According to HSE06, a fluorine-on-oxygen substitution adjacent to a fluorine-on-oxygen substitution in theta-alumina (charge -1, spin 1/2, on the O site with 3 Al at a mean 1.83 Å and the O site with 3 Al at a mean 1.79 Å, about C1 symmetry, nucleus: O with 3 Al at 1.75 to 1.90 Å, 3.06 Å from the atom with the most spin) has an isotropic ¹⁷O hyperfine coupling a of -40.6 MHz, an axial ¹⁷O hyperfine coupling b (A∥ = a + 2b) of -4.83 MHz, a quadrupole coupling eQVzz/h of ¹⁷O of 2.72 MHz, a field-gradient asymmetry η of 0.37, a net spin on the atom (in its Voronoi cell) of 0.039 electrons and a net s spin on the atom (in its PAW sphere) of 0.004 electrons.

At the r2SCAN with HSE06 band edges level, In on Si's site in ZrSiO4 [I41/amd] (remark: such peaks were too low in GaN; this method missed its lab check on levels) shows an emission peak if radiative (electron capture at charge 0) of 4.47 eV.